DFT results

1. NiCo2S4 (space group I41/amd), neutral Ni-on-S antisite, 28-atom cell: LDA electronic density of states near the Fermi level (within about 0.4 eV) 0.696 states/eV per atom, spin polarisation in the vicinity of the Fermi level -2.23 %, cell spin magnetic moment 0.172 Bohr magnetons, highest spin moment of any atom 0.085 Bohr magnetons
2. trirutile CoTa2O6(001) slab, thickness t = 9.0 Å: HSE06 highest spin moment of any atom 2.716 Bohr magnetons
3. SnO2(110) slab (space group I-42d), thickness t = 8.3 Å: PBE conduction band minimum below the vacuum level 6.47 eV [expt.: SnO2 (P42/mnm): electron affinity = 4.45 eV]
4. Pt5CdAs (space group P4/mmm), silicon substitutional on arsenic (Si_As), on 1 of 4 sublattice sites: PBE substitution energy E_sub -1.24 eV